Simulation summary

compound	method	remark	result
two H trapped at one O vacancy in amorphous In–Ga–Zn–O with an In:Ga:Zn cation ratio of 2:1:3	HSE06 (relaxed in HSE06)	a learned potential made the glass; not checked against measurements	standard deviation over sites of the reaction energy per H of filling the vacancy from H2 gas (charge 0 when empty and 0 when filled, Fermi level at the conduction band minimum) 0.36 eV; standard deviation over sites of the reaction energy per H of filling the vacancy from H2 gas (charge +2 when empty and 0 when filled, Fermi level at the conduction band minimum) 0.24 eV
O vacancy filled by one H in amorphous In-Sn-Zn oxide, In:Sn:Zn atomic ratio 3:1:2	HISS	a learned potential made the glass; not checked against measurements	standard deviation over sites of the reaction energy per H of filling the vacancy from H2 gas (charge 0 when empty and +1 when filled, Fermi level at the conduction band minimum) 0.40 eV; standard deviation over sites of the reaction energy per H of filling the vacancy from H2 gas (charge +2 when empty and +1 when filled, Fermi level at the conduction band minimum) 0.37 eV
V_O filled by two H in low-density amorphous InGaZnO4 (mass density 5.53 g/cm³)	HISS	a learned potential made the glass; not checked against measurements	standard deviation over sites of the reaction energy per H of filling the vacancy from H2 gas (charge 0 when empty and 0 when filled, Fermi level at the conduction band minimum) 0.36 eV; standard deviation over sites of the reaction energy per H of filling the vacancy from H2 gas (charge +2 when empty and 0 when filled, Fermi level at the conduction band minimum) 0.42 eV
two H trapped at one O vacancy in amorphous In–Ga–Zn–O with an In:Ga:Zn cation ratio of 1:4:1	DD-PBE0	a learned potential made the glass; not checked against measurements	standard deviation over sites of the reaction energy per H of filling the vacancy from H2 gas (charge 0 when empty and 0 when filled, Fermi level at the conduction band minimum) 0.25 eV; standard deviation over sites of the reaction energy per H of filling the vacancy from H2 gas (charge +2 when empty and 0 when filled, Fermi level at the conduction band minimum) 0.23 eV